formula  space group  case  functional  remark  result
ordered La2Ru2Al0.5Ga0.5  C2, monoclinic  -1.2% isotropic strain within the (100) plane  DFT-PBEsol  -  density of states within about 0.2 eV of the Fermi level 0.612 states/eV per atom; energy relative to the unstrained cell 1.843 meV/atom; mean in-plane stress, positive in tension -1.065 GPa
Sr2ZrAu3Sb4  P-4m2  -  DFT-PBEsol  -  density of states within about 0.2 eV of the Fermi level 0.473 states/eV per atom
Rh5RuTi2  I4/mmm, tetragonal  -  DFT (r2SCAN)  -  density of states within about 0.2 eV of the Fermi level 0.979 states/eV per atom
Sc2C  P-3m1, trigonal  pressurized to 16 GPa  HISS  -  density of states within about 0.2 eV of the Fermi level 0.351 states/eV per atom; mean Fermi velocity 2.863 10⁵ m/s
Nb2Mn  I4/mmm  -  AM05  -  density of states within about 0.2 eV of the Fermi level 0.541 states/eV per atom; mean Fermi velocity 5.662 10⁵ m/s
InDySe2  R-3m, rhombohedral  -  DFT (r2SCAN)  -  density of states within about 0.2 eV of the Fermi level 0.903 states/eV per atom; mean Fermi velocity 1.060 10⁵ m/s; spin polarisation near the Fermi level -77.22 %; largest spin moment on one atom 4.692 μB
CdSiN2  P-6m2  -  DFT (LDA)  -  density of states within about 0.2 eV of the Fermi level 0.410 states/eV per atom; mean Fermi velocity 4.300 10⁵ m/s
Ge6SiC  P3m1, trigonal  -2.4% isotropic strain within the (0001) plane  DFT-PBEsol  -  density of states within about 0.2 eV of the Fermi level 0.090 states/eV per atom; energy relative to the unstrained cell 14.05 meV/atom; mean in-plane stress, positive in tension -4.845 GPa
B11 AgTi  P4/nmm, tetragonal  uniaxially strained by -1.6% along [110]  HLE17  doubtful  density of states within about 0.2 eV of the Fermi level 0.790 states/eV per atom; mean Fermi velocity 2.472 10⁵ m/s
Al4CuAg2Pt  P3m1, trigonal  -  vdW-DF-C09  -  density of states within about 0.2 eV of the Fermi level 0.182 states/eV per atom
Al4RhIr2  R-3m, rhombohedral  -  hybrid DFT (HSE06)  -  density of states within about 0.2 eV of the Fermi level 0.359 states/eV per atom
Rh3Mn2As  P-3m1, trigonal  at the lattice parameters of Mn2Rh3Sb  DFT-PBEsol  -  density of states within about 0.2 eV of the Fermi level 0.613 states/eV per atom; spin polarisation near the Fermi level 12.06 %; largest spin moment on one atom 3.772 μB
PuGe  Pnma, orthorhombic  +1.5% isotropic strain within the (100) plane  DFT (r2SCAN)  -  density of states within about 0.2 eV of the Fermi level 1.216 states/eV per atom; spin polarisation near the Fermi level 76.69 %; largest spin moment on one atom 5.435 μB
La2Zn3Ag5  C2  -  optB88-vdW  -  density of states within about 0.2 eV of the Fermi level 0.629 states/eV per atom
MoIr3Co2  P-6m2  on the lattice of MoCu3Co2  DFT-PBEsol  -  density of states within about 0.2 eV of the Fermi level 0.967 states/eV per atom; spin polarisation near the Fermi level 2.42 %; largest spin moment on one atom 1.356 μB
CuLaSe  P4/nmm, tetragonal  -  DFT (r2SCAN)  -  density of states within about 0.2 eV of the Fermi level 0.075 states/eV per atom
ScLaMg6  P4/mmm, tetragonal  -  LAK  -  density of states within about 0.2 eV of the Fermi level 0.474 states/eV per atom
GaPd2Zr  Fm-3m, cubic  -  DFT-PBEsol  -  density of states within about 0.2 eV of the Fermi level 0.652 states/eV per atom; mean Fermi velocity 4.058 10⁵ m/s
IrNa2F6  P-31m, trigonal  pressurized to 7.5 GPa  vdW-DF-cx  -  density of states within about 0.2 eV of the Fermi level 0.809 states/eV per atom; spin polarisation near the Fermi level -96.31 %; largest spin moment on one atom 0.662 μB
SnZrSe2Te2  P-3m1, trigonal  -  rev-vdW-DF2  -  density of states within about 0.2 eV of the Fermi level 0.213 states/eV per atom
Ge2TeSe6  C2/m, monoclinic  -  r2SCAN+rVV10  -  density of states within about 0.2 eV of the Fermi level 0.141 states/eV per atom
Sn4N5  C2/m  -  DFT-PBEsol  -  density of states within about 0.2 eV of the Fermi level 0.191 states/eV per atom
YIrGe2  Cmcm  at 3 GPa  HSEsol  -  density of states within about 0.2 eV of the Fermi level 0.333 states/eV per atom
Al3Cu2Sc  P6/mmm, hexagonal  -  DFT (r2SCAN)  -  density of states within about 0.2 eV of the Fermi level 0.263 states/eV per atom